Simulation summary

RPBE//r2SCAN+rVV10 predicts that the reaction BCl3 → BCl2* + Cl* (dissociative adsorption) on clean monoclinic HfO2(-111) (simulation cell of area 1.31 nm²) (remark: not checked against measurements) has an E_ads before reaction (negative = bound) of -1.36 eV, a reaction energy relative to the separated reactants of -1.45 eV and a ΔEr (separated reactants → product) at the best site found of -1.30 eV.
r2SCAN+rVV10 gives the reaction PH3(g) + CH3* → PH2* + CH4(g) (exchange with a surface group; the molecule's H atom bonds to the surface group's C atom, and the rest of the molecule stays on the surface) at a surface Ga atom on otherwise clean GaSb(110) surface (H on an adjacent Sb, 1.58 nm² surface cell) (remark: not checked against measurements) a reactant adsorption energy (negative if bound) of -0.86 eV, an overall reaction energy, from separated reactants to separated products of -0.75 eV, a reaction energy from separated reactants to adsorbed products, before desorption of -0.96 eV and a desorption energy E_des (gaseous product) of 0.21 eV.
HSE06-D3(BJ)//r2SCAN+rVV10 gives the reaction O-H* + SnMe4 → O-SnMe3* + CH4 (first ligand exchange) on hydroxylated α-Al2O3(0001), with 15.3 bridging OH per nm² (1.37 nm² cell) (remark: not checked against measurements) an E_ads before reaction (negative = bound) of -0.62 eV, an energy of the separated products relative to the separated reactants of -1.01 eV, an overall reaction energy at the most favourable site found (isolated reactants → isolated products) of -1.07 eV, a reaction energy from isolated reactants to adsorbed products (before desorption) of -1.23 eV and a desorption energy of the gaseous byproduct of 0.22 eV.
HSE06-D3(BJ)//r2SCAN+rVV10 with a ωB97M-V cluster correction gives the reaction Ge2H6(g) → Ge2H5* + H* (dissociative adsorption) at the two atoms of the upper terrace's last dimer (bare Si and bare Si) on otherwise H-covered Si(001)-(2×1) with SB steps (rebonded) (surface supercell of 4.73 nm²) (remark: not checked against measurements) a reactant adsorption energy (negative if bound) of -0.49 eV and a reaction energy relative to the separated reactants of -2.74 eV.
rev-vdW-DF2//r2SCAN+rVV10 gives the ligand transfer O* + SiF4 → O-SiF3* + F*, which hands F to a top Mg atom (originally bonded to 5 O) on unpassivated MgO(100) surface (cell area 1.41 nm²) (remark: not checked against measurements) a reactant adsorption energy before reaction (negative means binding) of -1.49 eV.
r2SCAN+rVV10 gives the reaction O-SnCl* + Sb(SiMe3)3 → O-Sn(Sb(SiMe3)2)* + SiMe3Cl (ligand swap with a co-reactant; following O-H* + SnCl2 → O-SnCl* + HCl; the grafted Sn is bonded to one O and one OH of the surface) on α-cristobalite SiO2(101) with 4.9 single Si-OH groups per nm² (surface supercell of 1.63 nm²) (remark: not checked against measurements) a reactant adsorption energy (negative if bound) of -1.16 eV, an overall reaction energy, from separated reactants to separated products of -0.35 eV, a reaction energy from separated reactants to adsorbed products, before desorption of -0.62 eV and a desorption energy E_des (gaseous product) of 0.27 eV.
r2SCAN+rVV10 predicts that the ligand transfer F* + Hhfac → hfac* + HF, which hands hfac to the added Zn atom (originally bonded to 5 F) on ZnF2(110) with one added ZnF2 unit (cell area 1.65 nm²) (remark: not checked against measurements) has a reactant adsorption energy before reaction (negative means binding) of -1.52 eV, a net reaction energy including product desorption, relative to the separated reactants of -0.97 eV, a reaction energy from the separated reactants to the adsorbed products, before desorption of -1.35 eV and a desorption energy of the product molecule of 0.38 eV.
rev-vdW-DF2//r2SCAN+rVV10 predicts that the ligand transfer F* + HI → I* + HF, which hands I to the added Al atom (originally bonded to 5 F) on α-AlF3(01-12) with an added AlF3 monomer (cell area 1.92 nm²) (remark: not checked against measurements) has a reactant adsorption energy before reaction (negative means binding) of -0.70 eV, a net reaction energy including product desorption, relative to the separated reactants of 0.50 eV, a reaction energy from the separated reactants to the adsorbed products, before desorption of 0.05 eV and a desorption energy of the product molecule of 0.45 eV.
r2SCAN+rVV10 predicts that the reaction O-Sn(tBu)(NMe2)2* + H2O → O-Sn(tBu)(NMe2)(OH)* + HNMe2 (co-reactant's ligand exchange; following O-H* + Sn(tBu)(NMe2)3 → O-Sn(tBu)(NMe2)2* + HNMe2; the grafted Sn is bonded to one O of the surface) on hydroxylated bixbyite In2O3(111), with 3.4 bridging OH per nm² (1.78 nm² cell) (remark: not checked against measurements) has a reactant adsorption energy (negative if bound) of -0.80 eV, an overall reaction energy, from separated reactants to separated products of 0.11 eV, a reaction energy from separated reactants to separated products, best site found of -0.24 eV, a reaction energy from separated reactants to adsorbed products, before desorption of -0.28 eV and a desorption energy E_des (gaseous product) of 0.39 eV.
rev-vdW-DF2//r2SCAN+rVV10 predicts that the reaction Al-N-H* + SiH2Cl2 → Al-N-SiH2Cl* + HCl (next cycle's ligand exchange; following N-H* + AlMe3 → N-AlMe2* + CH4 and then N-AlMe2* + NH3 → N-AlMe(NH2)* + CH4 and then N-AlMe(NH2)* + NH3 → N-Al(NH2)2* + CH4; the grafted Al is bonded to one N and two NH2 of the surface) on β-Si3N4(0001) with respective NH2 and NH surface densities of 6.0 and 6.0 nm⁻² (simulation cell of area 1.50 nm²) (remark: not checked against measurements) has an E_ads before reaction (negative = bound) of -1.29 eV, an energy of the separated products relative to the separated reactants of -0.10 eV, a reaction energy from isolated reactants to adsorbed products (before desorption) of -0.85 eV and a desorption energy of the gaseous byproduct of 0.75 eV.
HSE06-D3(BJ)//r2SCAN+rVV10 with a ωB97M-V cluster correction predicts that the etch step (*Si)GeF3 + HF(g) → *SiH + GeF4(g) (HF breaking the last Ge-Si back bond; once the site has reacted with 2 HF) on H/Si0.5Ge0.5(100)-(2×1) at a coverage of one H on each dimer atom (Ge site, reactant r(Ge-F) = 1.73, 1.75, 1.75 Å and r(Ge-Si) = 2.39 Å, rupture of the 2.39 Å bond, A_cell = 1.22 nm²) (remark: not checked against measurements; one random arrangement of the alloy) has an E_ads of the reactant (negative if bound) of -0.36 eV.
r2SCAN+rVV10 gives the etch step (*Ge)2(*GeH)Ge(SH) + H2O(g) → (*Ge)2Ge(OH)(SH) + *GeH2 (H2O breaking the Ge-Ge dimer bond) on SH,H-co-terminated Ge(100)-(2×1), one SH and one H per dimer, with same-side placement of every SH in the row (site Ge coordinated initially by S (2.26 Å) plus Ge (2.45, 2.46, 2.50 Å), 1.28 nm² surface cell) (remark: not checked against measurements) a reactant adsorption energy before reaction (negative means binding) of -0.41 eV and a reaction energy from the separated reactants to the product of -0.06 eV.
HSE06-D3(BJ)//r2SCAN+rVV10 predicts that the etch step (*N)(*O)2Si(NH2) + HF(g) → (*N)(*O)2SiF + NH3(g) (HF replacing NH2, with a neighbouring group of the surface as the proton's relay) on amorphous Si2N2O with 1.7 NH2, 3.4 OH and 3.4 NH per nm² (at the Si that starts bonded to O at 1.63, O at 1.64, N at 1.71 and N at 1.72 Å, whose 1.71 Å bond breaks, 1.18 nm² cell) (remark: not checked against measurements; one patch of a glass that a learned potential made; one site of one small amorphous model; the surface is metastable, as it has a lower form) has an E_ads of the reactant (negative if bound) of -0.92 eV.
rev-vdW-DF2//r2SCAN+rVV10 predicts that the etch step CF4(g) → CF3 (on 2 Ti) + F (on 1 Ti) (CF4 breaking its C-F bond) on unpassivated TiN(100) surface (cell area 1.16 nm²) (remark: not checked against measurements) has a reactant adsorption energy before reaction (negative means binding) of -0.20 eV and a reaction energy from the separated reactants to the product of -2.23 eV.
r2SCAN+rVV10 gives the reaction PH2C(CH3)3(g) → PHC(CH3)3* + H* (dissociative adsorption; PHC(CH3)3 goes to the Ga atom and H to the As atom) at two bonded surface atoms (bare Ga and bare As) on clean GaAs (111)A substrate with the (2×2) surface structure (surface supercell of 1.66 nm²) (remark: not checked against measurements) a reactant adsorption energy (negative if bound) of -0.94 eV and a reaction energy relative to the separated reactants of -0.42 eV.
HSE06-D3(BJ)//r2SCAN+rVV10 gives the ligand transfer Cl* + CH3COOH → CH3COO* + HCl, which hands CH3COO to a top Mg atom (originally bonded to 5 Cl) on MgCl2(10-14) surface (cell area 1.56 nm²) (remark: not checked against measurements) a reactant adsorption energy before reaction (negative means binding) of -1.11 eV, a net reaction energy including product desorption, relative to the separated reactants of 0.05 eV, a reaction energy from the separated reactants to the adsorbed products, before desorption of -0.26 eV, a desorption energy of the product molecule of 0.31 eV and a ΔEr between separated reactants and separated products, surface in its lowest-lying structure found of -0.16 eV.